Compound  Case  Functional  net Hirshfeld charge on the OH fragment [e]  Lowest Hirshfeld charge on any C atom not bonded to H [e]  Maximum Hirshfeld charge on a single C atom with no attached H [e]  Hirshfeld atomic charge of the O with no bonds to H [e]  Lowest net charge of one CH group from Hirshfeld population analysis [e]  Most positive stockholder (Hirshfeld) charge on a single CH moiety [e]
gaseous PhCOOH  name: benzoic acid  ωB97X-D3(BJ)  0.02  -0.03  0.20  -0.29  0.01  0.03